Calculated properties

According to HSE06, a substitutional Sb impurity at the Ge site in SrZrGe2O7 (C2) (sublattice concentration 1/6) has a calculated widest gap near the Fermi level of 2.276 eV, a calculated gap between filled and empty levels of 1.715 eV, a net spin moment of the cell of 1 μB and a largest spin moment on one atom of 0.189 μB.
At the PBEsol level, a substitutional Pt impurity at the Pd site (next to 8 Au and 4 Pd) in Pd3Au4Bi (I4/mmm) (sublattice concentration 1/15) shows a density of states within about 0.4 eV of the Fermi level of 0.469 states/eV per atom.
According to r2SCAN, the (110) surface of Ti3Au5 (P4/mmm) (4.8 Å film) has a mean distance to the nearest neighbour of 2.725 Å, a distance between the film's outermost nuclei of 2.908 Å and a shortest distance between two atoms of 2.698 Å.
According to revM06, Gd6MoO12 (R-3) has a calculated widest gap near the Fermi level of 5.240 eV, a calculated gap between filled and empty levels of 5.240 eV and a largest spin moment on one atom of 6.919 μB.
At the MACE-MPA-0 (machine-learned potential) level, a neutral Fe vacancy in CaFe4Al8 (I4/mmm) (26-atom cell, from the pure elements) shows a formation energy of 1.7 eV.
At the r2SCAN level, the (010) surface of Ga5PAs3Sb (Cm) (6.0 Å thick layer) shows a surface energy of 0.7 J/m2.
According to r2SCAN, BaHfAs2 (C2/m) has an elastic Debye temperature of 270.9 K.
According to DD-RSH-CAM, Zr2Sn3S5Se5 (P3m1) has a calculated widest gap near the Fermi level of 1.253 eV and a calculated gap between filled and empty levels of 1.253 eV.
According to r2SCAN, a substitutional Pb impurity at the Zr site in Hf3Zr3NbN8 (R-3m) (sublattice concentration 1/6) has a density of states within about 0.4 eV of the Fermi level of 0.258 states/eV per atom.
According to r2SCAN, the (311) surface of VIr3 (Pm-3m) (4.6 Å thick layer) has a mean distance to the nearest neighbour of 2.514 Å, a distance between the film's outermost nuclei of 3.404 Å and a shortest distance between two atoms of 2.371 Å.
At the r²SCAN+SOC level, the (110) surface of Rh3Pd (P4/mmm) (7.6 Å thick layer) (remark: doubtful) shows a density of states within about 0.2 eV of the Fermi level of 1.779 states/eV per atom.
At the rev-vdW-DF2 level, a neutral W antisite on the Mo site (site 2 of 2) in TaWMo2S8 (Pm) (pure-element reservoirs, 24-atom supercell) (remark: doubtful: it includes the strain energy of another functional's geometry) shows a formation energy of 0.2 eV.